At the PBE+U level, Ruddlesden-Popper Sr3Fe2O6 (I4/mmm) shows a highest spin magnetic moment among all atomic sites of 4.130 μB.
At the PET-OMAD-S (machine-learned potential) level, ZrTiN (Cmmm) shows an atomic volume of 13.8 A^3/atom.
At the PBE level, LiAg7 (Fm-3m) (+1.5% shear strain between [001] and [110]) (remark: doubtful: the k-mesh, or the interpolation on it, may be too coarse) shows a DOS near E_F (about ±0.2 eV) of 0.287 states/eV per atom.
At the PBE level, MnCo4B2Si (I4/mcm) shows a highest spin magnetic moment among all atomic sites of 2.510 μB.
According to PET-OMat-S (machine-learned potential), ThPt2Ge2 (I4/mmm) has a formation energy per atom of -0.82 eV per atom.
According to PBEsol, WNbO4 (Cmmm) has a length of lattice vector a of 6.977 Å, a b of 7.038 Å, a c of 2.762 Å, a crystal density of 8.344 g/cc, a mean NN distance of 1.990 Å and a minimum first-shell coordination distance d_min of O of 1.950 Å.
At the LDA level, LiAlPb2O6 (P4/mmm) (remark: doubtful: it includes the strain energy of another functional's geometry) shows a formation energy per atom of -0.94 eV per atom.
At the LDA level, titanium disulfide (TiS2) (P-3m1) (+1.2% biaxial strain in the (0001) plane) (remark: without LO-TO splitting) shows a top zone-centre optical mode of 383 1/cm.